Calculations on hexagonal TiCoSi in P-62m, no. 189 with BEEF-vdW yield a spectral reflectance at 589 nm of 56.60 %, a refractive index at a wavelength of 589 nm of 3.511, an extinction coefficient at 589 nm of 3.465, a refractive index at a wavelength of 193 nm of 1.843 and an extinction coefficient at 193 nm of 2.021.
With BEEF-vdW, we obtain for trigonal LiYCu2P2(10-10) in P-3m1, no. 164 (13.6 Å film) a work function Φ of 4.7 eV.